DFT results

[r²SCAN+rVV10] bare Ru(0001) surface, reaction Mo(MeCp)(CO)2(NO) → Mo(MeCp)(CO)(NO)* + CO* (Mo(MeCp)(CO)2(NO) = dicarbonyl(methylcyclopentadienyl)(nitrosyl)molybdenum), cell footprint 1.01 nm² (remark: not checked against measurements): adsorbed-product state energy with respect to the isolated reactants (with annealing of the surface) = -5.41 eV
[rev-vdW-DF2] the reaction MoO2(CH3)Br* + H* → MoO2Br* + CH4* on Mo(110) (remark: this method puts whole depositions too far uphill): reaction energy E_rxn, non-interacting separate adsorbates = 0.53 eV
[rev-vdW-DF2] the reaction Al(CH3CH(CH2)CH3)F2* → AlF2* + CH3CH(CH2)CH3* on Al/Co-terminated CoAl(110) (remark: this method puts whole depositions too far uphill): reaction energy E_rxn, non-interacting separate adsorbates = -0.18 eV
[optB88-vdW//rev-vdW-DF2] elementary step RhCl(PF3)2* + H* → Rh(PF3)2* + HCl* on Rh(111) (remark: this method puts whole depositions too far uphill): reaction energy E_rxn, non-interacting separate adsorbates = 1.39 eV
[optB88-vdW//rev-vdW-DF2] elementary step Nb(CH3)3Cl2* + SiCl3* → Nb(CH3)3Cl* + SiCl4* on Si-terminated NbSi2(10-12) (remark: this method puts whole depositions too far uphill): reaction energy E_rxn, non-interacting separate adsorbates = 0.60 eV
[HSE06-D3(BJ)//r²SCAN+rVV10] hydroxylated α-cristobalite SiO2(101) (4.9 OH/nm², single silanols), etch step (*O)3Ti(OH) + HF(g) + H2O(g) → (*O)3TiF + H2O(g) + H2O(g) (HF replacing OH, with H2O as the proton's relay; Ti in place of the reacting Si atom), computational cell spanning 1.63 nm² in the surface plane (remark: not checked against measurements): overall reaction energy (isolated reactants to isolated products) = -0.40 eV, energy of the adsorbed products relative to the separated reactants = -1.71 eV, combined desorption energy of the two volatile products = 1.31 eV
[rev-vdW-DF2] *MoO(OH) + *H → *MoO + *H2O over Mo/N-terminated β-phase Mo2N(001) (remark: this method puts whole depositions too far uphill): reaction energy E_rxn, non-interacting separate adsorbates = 2.01 eV
[ωB97M-V//r²SCAN+rVV10] amorphous Si3N4 with 4.3×10¹⁴ cm⁻² NH2 and 4.3×10¹⁴ cm⁻² NH, reaction HexSH → C6H13S* + H* (by S-H scission, opening one of the surface's Si-N bonds; HexSH = hexanethiol), cell footprint 1.16 nm² (remark: not checked against measurements; its edge-sharing tetrahedra may be unusually reactive; one patch of a glass that a learned potential made; the slab has a lower form): reaction energy to the adsorbed products, relative to the separated reactants = -0.91 eV
[optB88-vdW//rev-vdW-DF2] splitting of chemisorbed CH2CH into adsorbed C2H2 and a hydrogen adatom on Si-terminated C54-type TiSi2(111) (remark: not checked against measurements): reaction energy E_rxn, non-interacting separate adsorbates = -0.02 eV
[RPBE//r²SCAN+rVV10] Si(100)-(2×1) slab fully F-capped at the dimers, one F per dimer atom, etch step (*Si)2(*SiF)Si• + PF5(g) → (*Si)2(*SiF)SiF + PF4(g) (the dangling bond taking F from PF5), simulation cell with a 1.18 nm² cross-section parallel to the surface (remark: not checked against measurements; its electronic state is in doubt): reaction energy before product desorption, relative to the separated reactants = 1.11 eV
[rev-vdW-DF2] the reaction SiCl2CH3* → CH3* + SiCl2* on Si-terminated CoSi2(111) (remark: not checked against measurements): reaction energy E_rxn, non-interacting separate adsorbates = 0.14 eV
[RPBE//r²SCAN+rVV10] clean Si(001)-(2×1) surface, ε_xx = ε_yy = −1.5%, reaction As (second layer) + Si (top layer) → As (top layer) + Si (second layer) (direct exchange between the top two layers; the two bonded atoms swap places directly, with no adatom or vacancy to help), cell cross-section 2.29 nm² parallel to the surface (remark: not checked against measurements): reaction energy = -0.95 eV
[optB88-vdW//rev-vdW-DF2] the reaction cyclo[CCHCH(O)CHCH]* → cyclo[CCCH(O)CHCH]* + H* on Ir(211) (remark: not checked against measurements): reaction energy E_rxn, non-interacting separate adsorbates = -0.14 eV
[RPBE//r²SCAN+rVV10] Si(001)-2x1:H, reaction H* + H* → H2(g) (recombinative desorption) at neighbouring atoms of two dimers in one row (Si-H and Sn-H), cell cross-section 2.36 nm² parallel to the surface (remark: not checked against measurements): reaction energy with products at infinite separation = 1.23 eV, surface reaction energy excluding product desorption = 1.25 eV, desorption energy of the volatile product = -0.02 eV
[r²SCAN+rVV10//rev-vdW-DF2] CH3N(CH)CH2* dissociation to CH3N(CH)CH* + H* on the IrAl(110) surface exposing both Al and Ir (remark: not checked against measurements): reaction energy E_rxn, non-interacting separate adsorbates = -0.33 eV
[r²SCAN+rVV10] bare Pt(111) surface, reaction hexyne → C6H9* + H* (by C-H scission; hexyne = 3-hexyne), cell footprint 1.07 nm² (remark: not checked against measurements; its electronic state is in doubt): adsorbed-product state energy with respect to the isolated reactants (with annealing of the surface) = -3.31 eV
[r²SCAN+rVV10] HfO2 glass, reaction Hf-O + H2 → Hf-H + H-O of one molecule with one Hf-O bond, search over bonds of this kind, lowest result (remark: this method missed its lab check on reaction energies; a learned potential made the glass; the search is unsure in glasses with a metal; the attacked bond doesn't fully break): ΔE_rxn (vs. free molecule + empty glass, negative = favourable) = 0.14 eV
[r²SCAN+rVV10] clean Ge(001)-2×1, reaction Ga(CH3)3(g) → Ga(CH3)2* + CH3* (dissociative adsorption; the two halves go to the two atoms of one dimer) at whichever two nearby dimer atoms give the lowest path (bare Ge and bare Ge), 2.56 nm² cell (remark: not checked against measurements): energy of reaction, from isolated reactants to product = -2.11 eV
[RPBE//rev-vdW-DF2] elementary step BHN(C(CH3)(NCH3))(CH3)* → BH* + Me-amd* on the (111) surface of copper, Me-amd: N,N'-dimethylacetamidinate (remark: not checked against measurements): reaction energy E_rxn, non-interacting separate adsorbates = 0.97 eV
[r²SCAN+rVV10//rev-vdW-DF2] CH* ⟶ C* + H* on RuAl(100) with Al termination (remark: not checked against measurements): reaction energy E_rxn, non-interacting separate adsorbates = 0.76 eV
[RPBE//rev-vdW-DF2] the reaction CNH2* → CNH* + H* on Si-terminated ZrSi2(021) (axes c < a < b) (remark: not checked against measurements): reaction energy E_rxn, non-interacting separate adsorbates = -0.15 eV
[optB88-vdW//rev-vdW-DF2] Al(CH3)3_ads + WCl6_ads → Al(CH3)3Cl_ads + WCl5_ads over W(110) (remark: this method puts whole depositions too far uphill; a bond is so stretched that an adsorbate may be little more than its pieces): reaction energy E_rxn, non-interacting separate adsorbates = -3.80 eV
[r²SCAN+rVV10//rev-vdW-DF2] the reaction SiHI* → SiI* + H* on Si-terminated hexagonal MoSi2(10-11) (remark: not checked against measurements; the surface itself rearranges): reaction energy E_rxn, non-interacting separate adsorbates = -0.52 eV
[r²SCAN+rVV10//rev-vdW-DF2] surface decomposition of CH3CHCHC* to CH2CHCHC* + H* on the Si termination of Mo3Si(110) (remark: not checked against measurements): reaction energy E_rxn, non-interacting separate adsorbates = 0.50 eV
[r²SCAN+rVV10//rev-vdW-DF2] reaction TiCpN* → Ti(Cp)* + N* on N/Ti-terminated TiN(100) (remark: this method puts whole depositions too far uphill): reaction energy E_rxn, non-interacting separate adsorbates = 2.85 eV
[rev-vdW-DF2//r²SCAN+rVV10] amorphous Al2O3 with 7.2 OH per 100 Å² of surface, reaction [C2H3O2]* + Ru(tmm)(CO)3 → [C2H3O2]Ru(tmm)(CO)2* + CO (Ru(tmm)(CO)3 = tricarbonyl(trimethylenemethane)ruthenium) at a full inhibitor layer of acetic acid (bound by AcOH + OH* → C2H3O2* + H2O; 5.4 per nm²), cell footprint 1.11 nm² (remark: not checked against measurements; one patch of a glass that a learned potential made; the reference layer relaxed to a lower form; the slab has a lower form): reaction energy to the adsorbed products, relative to the separated reactants = 0.74 eV, overall reaction energy, separated reactants to separated products = 0.89 eV
[RPBE//rev-vdW-DF2] decomposition SiFI2* → SiI2* + F* over Si-terminated PtSi(011), indexed with b < a < c (remark: not checked against measurements): reaction energy E_rxn, non-interacting separate adsorbates = -0.16 eV
[r²SCAN+rVV10//rev-vdW-DF2] reaction SiH3CH3* → CH3* + SiH3* on Si-terminated IrSi(011) (axes b < a < c) precovered with 3.2 (Cp) per nm², 1.57 nm² of surface per periodic cell (remark: not checked against measurements): reaction energy E_rxn, non-interacting separate adsorbates = -1.44 eV